* low-density a-InGaZnO4 model with ρ = 5.24 g·cm⁻³, Ga atom (bonded to 4 O; 3.12 Å from the defect) at interstitial H (charge -1; as a hydroxyl; nearest metals In at 2.6 Å, Zn at 2.6 Å, Ga at 3.0 Å, Ga at 3.0 Å and Ga at 3.1 Å): LAK on r2SCAN geometries (remark: such values missed their lab check; a learned potential made the glass; metals trap two of the electrons, and in HSE06 such forms are almost never as stable as charge +1) quadrupole coupling C_Q of ⁷¹Ga 24.9 MHz